DFT results

At the r²SCAN molecular dynamics level, the recoil ejection of Ti from the surface of initially bare TiN(100) slab with O in place of N at 5.6 per nm² (kick along the outward normal to the Ti atom, which has 3 Ti-N and 2 Ti-O bonds to the surface and lies 0.27 Å below the highest atom, 0.71 nm² cell at 0 K, one trajectory after a recoil of 7.839 eV) shows a spin moment inside the atomic spheres of the titanium at 109.36 fs of 2.46 Bohr magnetons, a spin moment inside the atomic spheres of the titanium at 137.43 fs of 2.50 Bohr magnetons and a spin moment inside the atomic spheres of the titanium at 171.11 fs of 2.52 Bohr magnetons.